compound	symmetry	case	method	remark	result
ordered Hf0.5Zr0.5O2	Pc, no. 7	Cu_Hf, total spin moment of 4 μB in the +1 charge state and 3 μB in the 0 charge state	r2SCAN meta-GGA	one charge is never the lowest (negative U); the same atoms are lower as another defect; the spin is unsure; one charge would lose its carrier to a band; the host itself traps this carrier about as well; this method missed its lab check	(+/0) donor level above the valence band -0.14 eV; (+/0) donor level below the conduction band 4.60 eV
a-Al2O3 with a surface OH coverage of 7.2 per nm²	-	reaction MoCl5 → MoCl4* + Cl* at a full inhibitor layer of 1,3-diisopropylimidazol-2-ylidene (bound by IiPr → IiPr*; 0.9 per nm²), surface cell area 1.11 nm²	r2SCAN+rVV10	not checked against measurements; a product has no bond to the surface, and might desorb; a surface atom is drawn up, over an unknown barrier; one patch of a glass that a learned potential made; the slab has a lower form	adsorbed-product state energy with respect to the isolated reactants -2.42 eV
MnP-type NiSi(010) / CsCl-type NiAl(110) junction	-	bottom-up sequence, lattice matching 3:8 (surface cells), largest strain 2.8%, in-plane rotation of close-packed rows 6° per successive crystal	r2SCAN + Landauer transport	this method missed its lab check on sharp joins of pure metals; an idealized interface; a lower structure may exist	specific resistance 1.33 fΩ m²; mean electron reflection probability 1 − ⟨T⟩, incident from the bottom NiSi lead 37.9 %; mean electron reflection probability, upper NiAl side 63.6 %; G/A (Landauer) 0.3816 ×10¹⁵ S/m²
Σ27 (552)[1-10] symmetric tilt grain boundary in CsCl-type RuAl	-	-	LDA + Landauer transport	the same calculation in r2SCAN missed its lab check on pure metals' clean boundaries; its magnetic state is unsure	spin-up RA product 2.51 fΩ m²; spin-down RA product 2.51 fΩ m²
Al vacancy on Al-terminated θ-CuAl2(211)	-	unreconstructed, termination with the lowest surface energy	r2SCAN meta-GGA	this method missed its lab check on pure metals' adatoms; this ideal face wouldn't be stable in equilibrium	hopping barrier along [-111] 0.43 eV; effective diffusion barrier along [-111], formation energy plus migration barrier, stoichiometric crystal at 300 °C 0.81 eV; migration barrier across [-111] 0.61 eV; diffusion activation energy Q = E_f + E_m across [-111], stoichiometric crystal at 300 °C 0.99 eV
underdense amorphous InGaZnO4 of density 5.24 g/cm³	-	Zn atom (bonded to 4 O; 3.39 Å from the defect) at interstitial H (charge +1; as a hydroxyl; nearest metals Ga at 2.3 Å, Zn at 2.6 Å, In at 2.6 Å, Zn at 3.1 Å and Zn at 3.4 Å)	LAK on r2SCAN geometries	such values missed their lab check; a learned potential made the glass	⁶⁷Zn NQCC (C_Q) 26.0 MHz
otherwise uncovered silicon (001) surface with 2×1 periodicity	-	reaction Br* + H* → HBr(g) (recombinative desorption) at neighbouring atoms of two dimers in one row (Si-Br and Si-H), 2.36 nm² supercell	HSE06-D3(BJ)//r2SCAN+rVV10	not checked against measurements; the reference surface relaxed to a lower form	reaction energy with products at infinite separation 2.78 eV
Mg-substituted wurtzite ZnO (66.7% cation-site substitution)	-	0% biaxially strained (0001) film, disorder represented by a single Mg32Zn16O48 SQS, concerted polarization flip through the flat-layered hexagonal structure	DFT-LDA	the same calculation in r2SCAN+rVV10 missed its lab check; real films switch at far lower fields	intrinsic coercive field from the maximum slope of the switching path, forward 19.3 MV/cm; backward-switching intrinsic E_c, from the steepest gradient of the energy–polarization path 19.5 MV/cm
isolated neutral Li–Al atom pair	-	lowest state found, E(AB) − E(A) − E(B)	scalar-relativistic ωB97M-V	not checked against measurements	interaction energy at a separation of 0.25 Å 641.9 eV; interaction energy at a separation of 0.3 Å 457.8 eV; interaction energy at a separation of 0.35 Å 342.8 eV; interaction energy at a separation of 0.4 Å 260.2 eV; interaction energy at a separation of 0.45 Å 197.6 eV; interaction energy at a separation of 0.5 Å 150.5 eV
gaseous Ru(CO)(CNMe)	-	name: carbonyl(methyl isocyanide)ruthenium	r2SCAN-D4//ωB97X-D3(BJ)	not checked against measurements; a ground state's spin is unsure	ionization energy without geometry relaxation 6.74 eV; ionization energy (adiabatic) 6.55 eV; E(neutral) − E(anion) with both at the neutral equilibrium geometry 0.65 eV; adiabatic electron affinity 1.12 eV
diamond-cubic Ge	Fd-3m	Gd on Ge's site	DD-RSH-CAM	an unsure finite-size correction; not converged with the cell's size; spin-orbit coupling matters here, and is left out; may be too deep; a charge may not be stable; this method missed its lab check; 4f levels left out	(0/−) acceptor level above the valence band 0.11 eV; (0/−) acceptor level below the conduction band 0.60 eV
bare TiN(100) versus amorphous SiO2 with 4.1 OH per nm²	-	initial uptake of MoOCl4 after the inhibitor aniline (100 Pa; a full layer wherever it stays), P_prec = 10 Pa	transition-state theory on optB88-vdW//r2SCAN+rVV10 (no better than guessing on published processes)	r2SCAN+rVV10 missed its lab check on sticking probabilities; first steps on ideal surfaces, not a film's selectivity; one patch of a glass that a learned potential made; the limits are for a further step that takes 1 s or no time; the slab has a lower form; this approach missed its lab check on selectivity; uptake on TiN(100) is rough	lower limit of log10 of the uptake rate on TiN(100) over that on SiO2 at 250 °C -10.1; lower limit of log10 of the uptake rate on TiN(100) over that on SiO2 at 400 °C -10.9; lower limit of log10 of the uptake rate on TiN(100) over that on SiO2 at 550 °C -11.4; upper-bound log10 uptake-rate ratio TiN(100)/SiO2 at 250 °C -2.1; upper-bound log10 uptake-rate ratio TiN(100)/SiO2 at 400 °C -1.9; upper-bound log10 uptake-rate ratio TiN(100)/SiO2 at 550 °C -1.7
the aqueous equilibrium [Fe(H2O)6]²⁺ + C6H4N3⁻ ⇌ [Fe(C6H4N3)(H2O)5]⁺ + H2O	-	ligand, in any protonation state: benzotriazole	PBE0-D3(BJ)/SMD//B3LYP-D4 with no outer waters	the same calculation in ωB97M-V/SMD missed its lab check; the method's mean absolute error on like measurements is 8.8 log units	log K for binding at 25 °C 7.3
the gas-phase ion-pair formation e⁻ + cyclohexene → C6H9⁺ (SMILES [CH]1C=CCCC1) + H⁻ + e⁻	-	-	PBE0-D3(BJ)//ωB97X-D3(BJ)	not checked against measurements	0 K thermochemical limit for the reaction 9.75 eV
Si–Si oxidation by ClO⁻(aq) in silicon modeled as the SiH2(SiH3)-SiH3 cluster	-	multistep oxidation in 1 M etchant with 3 extra explicit solvent waters	ωB97M-V/C-PCM//B3LYP-D4	this method missed its lab check	activation free energy at 25 °C (largest rise from the reactants or any earlier minimum) 59.1 kJ mol⁻¹; log10 of the per-bond transition state theory rate in s⁻¹ at 25 °C in 1 M etchant 2.4
gas-phase dissociative electron attachment e⁻ + Zr(NMe2)(OH) → Zr(NMe2) + OH⁻	-	-	B2GP-PLYP-D3(BJ)//ωB97X-D3(BJ)	not checked against measurements; a ground state's spin is unsure	0 K thermochemical limit for the reaction 3.71 eV
SrZrO3 crystallized in a perovskite lattice	-	P21/m film in (001) orientation, strained -1% along both in-plane directions	DFT (PBEsol)	not checked against measurements	lowest zone-centre optical mode frequency (20-atom cell, LO–TO splitting neglected) 94 cm-1; ω_max(Γ) (optical modes, 20-atom cell, no LO-TO splitting) 788 cm-1
tetragonal (P42/nmc) Hf0.5Zr0.5O2 with Lu on 12.5% of the cation sites and compensating vacancies on 3.12% of the O sites	-	stress-free, one quasi-random Hf14Zr14Lu4O62 cell	DFT-LDA	not checked against measurements	average ion-clamped dielectric constant ε_∞ 5.26
substitutional F at the O site in a-InGaZnO with In:Ga:Zn = 3:2:1	-	on the oxygen site formerly bound to gallium at 1.89 Å, zinc at 1.94 Å and indium at 2.18 and 2.49 Å, Fermi energy at the conduction band edge, with respect to ½F2 and ½O2	DD-PBE0	a learned potential made the glass; not checked against measurements; one site in one model	defect formation energy, q = +1 -0.42 eV; defect formation energy, q = -1 1.52 eV
4H-SiC (P63mc) doped with 7.6×10²⁰ cm⁻³ B (1.56% of the C sublattice)	-	periodic array of neutral dopants, site beside 4 Si (quasi-cubic), at the undoped r2SCAN lattice, a competing form, moved to the site beside 4 Si (hexagonal), site symmetry 3m	r2SCAN meta-GGA	not checked against measurements	total-energy difference from the preferred dopant configuration with site point group 3m 0.05 eV; average first-shell distance around boron 1.931 Å; distance from B to its closest neighboring atom 1.923 Å; largest distance from B to a nearest neighbor 1.934 Å; B offset from the regular lattice position 0.02 Å; net magnetic moment per dopant 0.52 μ_B
polar orthorhombic (Pca21) HfO2 with La on 6.25% of the cation sites and Ta on 6.25% of the cation sites	-	stress-free, one quasi-random Hf28La2Ta2O64 cell	HSE06 hybrid DFT	not checked against measurements	theoretical VBM–CBM gap (counting any defect levels) 5.36 eV
protonolysis reaction NbI5(g) + HCOOH(g) → Nb(HCOO)I4(g) + HI(g)	-	-	ωB97X-D3(BJ)	-	S(products) − S(reactants) at 298 K and 1 bar -20.2 J/(mol K); ZPE correction to ΔH_rxn -12.5 kJ mol⁻¹
polar o-HfO2 with 12.5% of the cations replaced by Gd and 3.12% of the O sites left vacant as compensation	-	relaxed lattice parameters and positions (zero stress), one Hf28Gd4O62 SQS, no configurational averaging	r2SCAN meta-GGA	not checked against measurements	lattice parameter a 5.274 Å; cell parameter b 5.077 Å; lattice constant c 5.133 Å
non-crystalline In–Ga–Zn oxide with [In]:[Ga]:[Zn] = 3:1:2	-	In atom (bonded to 6 O at 2.11 to 2.33 Å), defect-free quenched configuration #7	HSE06 on r2SCAN geometries	such values missed their lab check, which had only other elements; a learned potential made the glass	¹¹⁵In nuclear quadrupole coupling constant (C_Q) -70 MHz